DFT results

With PBE+D3(BJ), we obtain for a 2D sheet of stannic sulfide (bilayer, 180° twist, S on top of S) an E_vac − E_CBM of 5.29 eV. With PBE+D3(BJ), we obtain for a 2D sheet of gallium monosulfide (180°-twisted bilayer, S-on-Ga stacking) an E_vac − E_CBM of 3.91 eV. With LDA, we obtain for a 2D sheet of Hf2N2IBr (180°-twisted bilayer, I-on-N stacking) (remark: doubtful) an E_vac − E_CBM of 5.01 eV. With PBE+D3(BJ), we obtain for a 2D sheet of molybdenum(IV) sulfide (bilayer, parallel stacking, S above a hollow site) (remark: doubtful) an E_vac − E_CBM of 4.16 eV. Calculations on a 2D sheet of WSSe (180°-twisted bilayer, S-on-Se stacking) with PBE+D3(BJ) (remark: doubtful) yield an E_vac − E_CBM of 3.27 eV. Calculations on a 2D sheet of BiSbSe3 with PBE+D3(BJ) (remark: doubtful) yield an E_vac − E_CBM of 4.89 eV. Calculations on a 2D sheet of indium(II) sulfide (parallel bilayer, S-on-In stacking) with r2SCAN+D3(BJ) yield an E_vac − E_CBM of 4.59 eV. With optB86b-vdW, we obtain for a sheet of WSeTe (two layers, parallel, Te over a hollow) (remark: doubtful) an E_vac − E_CBM of 4.53 eV.